DFT results

crystal; case; theory; remark; result
pristine am-InGaZnO4 surface; Zn atom (bonded to 2 C, and to O and Zn of the surface) of intact adsorbed ZnMe2, coverage 0.86 per nm²; r2SCAN on r2SCAN+rVV10 geometries; "one small patch, and a learned potential made the glass; at best metastable, as a reacted form is lower"; "atoms-in-molecules (AIM) charge on Zn in the ground state 0.93 e; QTAIM charge of Zn in the presence of the core hole, including the hole's charge 1.48 e; Bader electron gain ΔN of the adsorbate in response to core ionization (overestimates the transferred charge) 0.21"
gaseous MoBr2(CO)2⁺; doublet, cation of: dibromodicarbonylmolybdenum; ωB97X-D3(BJ); -; "zero point energy (ZPE) 0.488 eV; lowest harmonic vibrational wavenumber 14 1/cm; highest harmonic frequency ω_max 2273 1/cm"